DFT results

W(110) (clean) vs. a-SiO2 (4.1 OH nm⁻²), initial uptake of HfCl4 after the inhibitor acetylacetone (enol) (100 Pa; a layer with a one-molecule gap in each cell wherever it stays), precursor supplied at 10 Pa | transition-state theory on rev-vdW-DF2//r²SCAN+rVV10 (no better than guessing on published processes) (remark: this method missed its lab check on sticking probabilities; first steps on ideal surfaces, not a film's selectivity; one patch of a glass that a learned potential made; the slab has a lower form; this approach missed its lab check on selectivity; uptake on W(110) may be too high) | lg of the substrate-to-substrate uptake rate ratio, W(110) divided by SiO2, T = 150 °C 0.1 | lg of the substrate-to-substrate uptake rate ratio, W(110) divided by SiO2, T = 250 °C 0.4 | lg of the substrate-to-substrate uptake rate ratio, W(110) divided by SiO2, T = 350 °C 1.0